Computed values

When P63/mmc Zr2N2S(0001) on P-3m1 CaMg2As2(0001) is calculated with r2SCAN+rVV10, the work of separation is 0.985 J/m², the shortest distance across is 2.15 Å and the interface dipole is 0.628 eV.
When a PbO/PbFI van der Waals heterostructure is calculated with r2SCAN+rVV10, the binding energy is 9.16 meV/Å², the spacing is 3.87 Å and the interface dipole is 0.0661 eV.
When an orthorhombic YAlO₃(100)/orthorhombic Ca₂Si(011) junction is calculated with r2SCAN+rVV10 with HSE06 band edges, the valence offset (film less substrate) is -5.23 eV and the conduction offset (film less substrate) is 1.45 eV.
When a scheelite-type HfGeO₄(112)/hexagonal MoTe₂(0001) junction is calculated with r2SCAN+rVV10 with HSE06 band edges, the valence offset (film less substrate) is -3.43 eV and the conduction offset (film less substrate) is 1.61 eV.
When the InGaSb (In fraction 0.5)/In₀.₃₇₅Al₀.₆₂₅As₀.₇₅Sb₀.₂₅ interface, strained to GaSb (001) is calculated with HSE06 + SOC, the electron barrier from the first layer into the second is 0.0118 eV, the hole barrier from the first layer into the second is 0.674 eV, the computed first layer's gap is 0.328 eV and the computed second layer's gap is 1.01 eV.
When Ti(0001) bonded to SrF₂(110) (fluorite structure) is calculated with r2SCAN+rVV10 with HSE06 band edges, the electron barrier is 2.22 eV.
When the ZnMgSe (Zn fraction 0.4375)/ZnSSe (Se fraction 0.875) interface, strained to ZnSe (001) is calculated with HSE06 + SOC, the electron barrier from the first layer into the second is -0.181 eV, the hole barrier from the first layer into the second is -0.377 eV, the computed first layer's gap is 2.92 eV and the computed second layer's gap is 2.37 eV.
We ran r2SCAN+rVV10 on anti-ThCr2Si2-type Gd₂BiO₂(001)/tetragonal CuInS₂(110) (remark: this method failed a lab check: work of separation) and found that its work of separation is 2.21 J/m².
When P6/mmm NdGa2(10-11) on F-43m CdS(110) is calculated with r2SCAN+rVV10, the shortest distance across is 2.57 Å and the interface dipole is -1.11 eV.
When ZnO/Mg0.375Cd0.125Zn0.5O on ZnO(10−10) is calculated with HSE06 + SOC, the electron barrier from the first layer into the second is 0.175 eV, the computed first layer's gap is 2.47 eV and the computed second layer's gap is 3.01 eV.
When a trigonal MgI₂(0001)/orthorhombic SrV₂O₆(100) junction is calculated with r2SCAN+rVV10 with HSE06 band edges, the valence offset (film less substrate) is 3.28 eV and the conduction offset (film less substrate) is 3.22 eV.
We ran HSE06 + SOC on In0.0625Ga0.9375N/In0.25Al0.1875Ga0.5625N on GaN(0001) (remark: this method failed a lab check: barrier for holes) and found that its hole barrier from the first layer into the second is 0.00179 eV.
We ran r2SCAN+rVV10 with HSE06 band edges on a kesterite Cu₂ZnSnS₄(100)/cubic CsPbCl₃(100) junction and found that its valence offset (film less substrate) is 0.574 eV and its conduction offset (film less substrate) is 0.352 eV.
We ran r2SCAN on Ti₃VC₄ (space group Cmmm) and found that its formation energy is -0.87 eV per atom.
We ran r2SCAN+rVV10 on cubic SrTl(100)/tetragonal ZrO₂(001) and found that its shortest distance across is 2.39 Å and its interface dipole is -0.802 eV.
We ran r2SCAN+rVV10 with HSE06 band edges on an orthorhombic Y₃GaO₆(110)/antiperovskite Sr₃BiN(110) junction and found that its valence offset (film less substrate) is -4.86 eV and its conduction offset (film less substrate) is -0.147 eV.